DFT results

[rev-vdW-DF2] the reaction IrO(chd)* → IrO* + chd* on Ir(111), chd: 1,3-cyclohexadiene (remark: this method missed its lab check): E_TS − E_IS, with the adsorbed reactant as initial state = 1.42 eV
[ωB97M-V//ωB97X-D3(BJ)] reactant complex of the gas-phase ligand exchange Rh(C2H4)2(acac) + BH3 → RhH(C2H4)2 + BH2OC(CH3)(CHC(CH3)(O)), singlet; acac: acetylacetonate (remark: not checked against measurements): enthalpy relative to the separated reactants at 298 K = -72.0 kJ/mol
[r2SCAN+rVV10] fluorinated anatase TiO2(001), with 4.7 terminal F per nm², etch step *TiF + *O + HF(g) + H2O(g) → *TiF-F + *O-H + H2O(g) (HF splitting its H-F bond over TiF and O, with H2O as the proton's relay), 1.28 nm² cell (remark: not checked against measurements; a barrierless path may exist; a higher saddle may lie on the way; the saddle covers only a later part of the step; the saddle covers only part of the step): E_TS − E_products(ads) = 0.38 eV
[r2SCAN+rVV10] Hf0.5Zr0.5O2 in the tetragonal P42/nmc phase with 12.5% indium and 12.5% niobium substitution on the cation sublattice, stress-free, Hf12Zr12In4Nb4O64 SQS supercell, one configuration: average Bader charge of In = 2.03 e, average Bader charge of Hf = 2.74 e, average Bader charge of Zr = 2.70 e, average Bader charge of Nb = 2.86 e, average Bader charge of O = -1.32 e
[ωB97M-V//ωB97X-D3(BJ)] gas-phase dissociative ionization e⁻ + Si(O)MeCl → SiMeCl⁺ + O + 2 e⁻ (remark: not checked against measurements): thermodynamic threshold (T = 0 K) = 14.62 eV
[optB88-vdW//rev-vdW-DF2] Al(N(CH3)2)3* + TiCl4* → Al(N(CH3)2)3Cl* + TiCl3* on the Al-terminated γ-TiAl(110) surface (remark: this method puts whole depositions too far uphill): energy change of the surface reaction, each species adsorbed on its own = 0.28 eV
[rev-vdW-DF2] Al3Sc(111) slab with one F atom substituted at the Al site 2.5 Å below its Al/Sc-terminated surface, structural relaxation displaces fluorine from the site (remark: this method missed its lab check on pure metals): F_Al defect formation energy with chemical potentials fixed by gas-phase HF minus ½ H2 for F and the elemental solid for Al = 0.63 eV, solute segregation energy (zero at the corresponding site 4.9 Å deep, negative where this site is more stable) = -0.23 eV
[DFT-r2SCAN] diamond cubic Si, complex of a nitrogen interstitial and an oxygen interstitial (N_i–O_i), charge -1, Cs symmetry, local vibrational mode: the highest of 5, an asymmetric Si-O-Si stretch: KE(defect O)/KE(mode) = 0.76, kinetic energy fraction of the mode localized on a Si neighbor at 1.64 Å from the defect O = 0.10, kinetic energy fraction of the mode localized on a Si neighbor at 1.65 Å from the defect O = 0.09, KE(defect N)/KE(mode) = 0.05, displacement angle θ relative to ⟨111⟩ (defect O) = 3 deg